Computed values

## trigonal Mg2TiO4 (space group P-3m1, trigonal), under +4.5% shear between [1-100] and [0001]
MACE-MPA-0 (machine-learned potential) results
energy relative to the unstrained cell: 2.760 meV/atom
shear stress: 1.727 GPa

## trigonal InAlPAs (space group P3m1, trigonal), uniaxial ε_[1-100] = -4.5%, ε⊥ = 0
GFN1-xTB (tight binding) results
energy relative to the unstrained cell: 9.758 meV/atom
uniaxial stress, positive in tension: -2.539 GPa

## monoclinic Mo2SSe2Te (space group Pm, monoclinic), -2% biaxial strain parallel to (001)
LDA results
energy relative to the unstrained cell: 11.68 meV/atom
mean in-plane stress, positive in tension: -4.710 GPa

## BeAl2Te3Se (space group P1), -3% uniaxial strain along [100]
PBEsol results
energy relative to the unstrained cell: 2.991 meV/atom
uniaxial stress, positive in tension: -1.157 GPa

## monoclinic HfSn2S5Se (space group Cm, monoclinic), -3% uniaxial strain parallel to [001]
optB88-vdW results
energy relative to the unstrained cell: 2.674 meV/atom
uniaxial stress, positive in tension: -1.296 GPa

## cubic ordered Zr0.75Ti0.25O2 (space group P-43m, cubic), -0.8% biaxial strain parallel to (001)
SevenNet-l3i5 (machine-learned potential) results
energy relative to the unstrained cell: 1.588 meV/atom
mean in-plane stress, positive in tension: -2.828 GPa

## MgZnSSe (space group Pmm2), -1% biaxial strain in the (001) plane
LAK results
energy relative to the unstrained cell: 0.828 meV/atom
mean in-plane stress, positive in tension: -0.512 GPa

## trigonal SrAl2C2 (space group P-3m1, trigonal), under biaxial strain of +1% in the (0001) plane, other dimensions fixed
PBEsol results
energy relative to the unstrained cell: 2.537 meV/atom
mean in-plane stress, positive in tension: 3.049 GPa

## rhombohedral Sc2S3 (space group R-3c, rhombohedral), -0.8% biaxial strain parallel to (11-20)
PBEsol results
energy relative to the unstrained cell: 1.009 meV/atom
mean in-plane stress, positive in tension: -0.985 GPa

## Y2Ni2Te (space group P-6m2), +2% biaxial strain in the (0001) plane, other dimensions held
SevenNet-0 (machine-learned potential) results
energy relative to the unstrained cell: 8.348 meV/atom
mean in-plane stress, positive in tension: 2.866 GPa

## tetragonal Li2TlGaTe4 (space group I-4, tetragonal), +1% uniaxial strain parallel to [001]
r²SCAN results
energy relative to the unstrained cell: 0.207 meV/atom
uniaxial stress, positive in tension: 0.209 GPa

## TaW3 (space group Immm), -1% biaxial strain in the (001) plane
EAM (force field) results
energy relative to the unstrained cell: 5.138 meV/atom
mean in-plane stress, positive in tension: -5.162 GPa

## monoclinic ordered HfS1.5Se0.5 (space group Pm, monoclinic), -1.5% biaxial strain parallel to (100)
LDA results
energy relative to the unstrained cell: 6.040 meV/atom
mean in-plane stress, positive in tension: -2.708 GPa

## orthorhombic ZnV2O6 (space group Amm2, orthorhombic), -1% biaxial strain parallel to (001)
PBEsol results
energy relative to the unstrained cell: 1.455 meV/atom
mean in-plane stress, positive in tension: -1.575 GPa

## tetragonal RbKLi2Se2 (space group P4mm, tetragonal), +3% biaxial strain parallel to (110)
LDA results
energy relative to the unstrained cell: 7.670 meV/atom
mean in-plane stress, positive in tension: 1.620 GPa

## B2 KH, -2.4% biaxial strain parallel to (001)
PBEsol results
energy relative to the unstrained cell: 4.181 meV/atom
mean in-plane stress, positive in tension: -1.444 GPa